Computed values

[PBEsol on r2SCAN+rVV10 geometries] a free-standing (001) film of 6 cation layers cut from monoclinic (P21/c) HfO2, 2×1 cell, bare, doped with 1 Ta for Hf and 1 N for O per 53 Å² cell, dopants in the outermost cation layer (remark: not checked against measurements): Ta solution energy with monoclinic TaON as source and monoclinic HfO2 as sink = -0.085 eV per Ta, change in vacuum-level discontinuity on dopant incorporation (surface near the dopants minus remote surface) = -0.39 eV